With r²SCAN+rVV10, we obtain for Si(CH3)3N(CH3)2(ads) on clean Ru(0001) (molecular adsorbate, areal density 0.99 nm⁻²) a net charge of the adsorbed species by Bader partitioning of 0.03 e and a work function change upon adsorption of -1.62 eV.
With r²SCAN+rVV10, we obtain for COS on α-quartz SiO2(0001) with 9.7 geminal silanols per nm² (molecular adsorbate, areal density 0.70 nm⁻²) a net charge of the adsorbed species by Bader partitioning of 0.00 e and an adsorption-induced vacuum level shift of -0.17 eV.
With rev-vdW-DF2, we obtain for adsorbed NBN on Mo(110) a net charge of the adsorbed species by Bader analysis of -1.90 e, a ΔWF on adsorption, 1.12 nm² per adsorbate of 0.03 eV and a highest unscaled harmonic adsorbate frequency ω_max of 1193 cm-1.